cubic PrCd (100)/trigonal CaZn<sub>2</sub>P<sub>2</sub> (10-11) stack
functional: r2SCAN+rVV10 with HSE06 band edges
remark: this method failed a lab check: a barrier's change between two metals on one substrate; 4f levels left out
electron barrier: 0.47 eV
hole barrier: 1.02 eV

Pm-3m ZrRu(100) on R-3m KLaO2(10-14)
functional: r2SCAN+rVV10 with HSE06 band edges
remark: this method failed a lab check: a barrier's change between two metals on one substrate
electron barrier: 2.14 eV
hole barrier: 2.99 eV

I4/mmm Pt2Si(100) on I4/mmm Ba2SnO4(001)
functional: r2SCAN+rVV10 with HSE06 band edges
remark: this method failed a lab check: a barrier's change between two metals on one substrate
electron barrier: 2.04 eV
hole barrier: 2.38 eV

BeAu on top of Si (001)
functional: r2SCAN with HSE06 band edges
remark: this method failed its lab check
electron barrier: 0.65 eV
hole barrier: 0.46 eV

Gd<sub>5</sub>Si<sub>3</sub> on top of Si (111), with Mg segregated at the interface
functional: r2SCAN with HSE06 band edges
remark: this method failed its lab check; 4f levels left out
electron barrier: 0.27 eV
hole barrier: 0.85 eV

hexagonal Tb (10-10)/monoclinic Ba<sub>2</sub>ZnO<sub>3</sub> (001) stack
functional: r2SCAN+rVV10 with HSE06 band edges
remark: this method failed a lab check: a barrier's change between two metals on one substrate; 4f levels left out
electron barrier: 0.51 eV
hole barrier: 3.96 eV

hexagonal LiPd (10-11)/monoclinic CaGa<sub>4</sub>O<sub>7</sub> (100) stack
functional: r2SCAN+rVV10 with HSE06 band edges
remark: this method failed a lab check: a barrier's change between two metals on one substrate
electron barrier: 0.43 eV
hole barrier: 4.06 eV

PtGa<sub>2</sub> on top of CdSe (0001)
functional: r2SCAN with HSE06 band edges
remark: this method failed a lab check: a barrier's change between two contacts on one III–V crystal; this method failed a lab check: a barrier's change between two nitrides or other such compounds on Si or Ge
electron barrier: -0.01 eV
hole barrier: 1.43 eV

ScAg on top of SiGe (001)
functional: r2SCAN with HSE06 band edges
remark: this method failed its lab check
electron barrier: 0.33 eV
hole barrier: 0.70 eV

Pt (111) in contact with sinoite-type Si<sub>2</sub>N<sub>2</sub>O (010)
functional: r2SCAN+rVV10 with HSE06 band edges
electron barrier: 4.72 eV

P in place of Si at the interface of HfSi2(010) on Si(001), 1.69×10¹⁴ per cm²
functional: r2SCAN
remark: an idealized interface; this method failed its lab check
electron barrier: 0.10 eV
hole barrier: 0.68 eV

substitutional Zr on the Mo site at the Mo(110)/4H-SiC(0001) interface, areal density 1.22 × 10¹⁴ cm⁻²
functional: r2SCAN
remark: the cell has a built-in field; an idealized interface; this method failed its lab check on Si and Ge
electron barrier: 1.72 eV
hole barrier: 0.88 eV

Cu (001) in contact with rhombohedral trifluoride-type AlF<sub>3</sub> (10−10)
functional: r2SCAN+rVV10 with HSE06 band edges
electron barrier: 2.40 eV

hexagonal Ru (10-10)/cubic GeTe (100) stack
functional: r2SCAN+rVV10 with HSE06 band edges
remark: this method failed a lab check: a barrier's change between two metals on one substrate
electron barrier: 0.39 eV
hole barrier: -0.10 eV

AuIn<sub>2</sub> on top of AlN (000-1)
functional: r2SCAN with HSE06 band edges
remark: this method failed its lab check
electron barrier: 3.51 eV
hole barrier: 2.10 eV

CoSi2 on CdS(10-10)
functional: r2SCAN with HSE06 band edges
remark: this method failed a lab check: a barrier's change between two contacts on one III–V crystal; this method failed a lab check: a barrier's change between two nitrides or other such compounds on Si or Ge
electron barrier: 0.32 eV
hole barrier: 1.84 eV